Calculated properties

Compound; System; Functional; Remark; net Ni gain per ALD cycle at a substrate temperature of 400 °C [atoms/nm²]
thermal Ni(CH2CHCH2)Cp/HI/H2 ALD of Ni on Ni(111); doses: 10 Pa for 2 s then 100 Pa for 10 s then 100 Pa for 10 s, with 5 s purges; a mean-field microkinetic model on optB88-vdW//rev-vdW-DF2 (worse than guessing on published processes); "this model missed its lab check; the model has no sink for the precursor's carbon, so any that stays limits growth; etching; that may be false, as this functional puts deposition too far uphill"; -11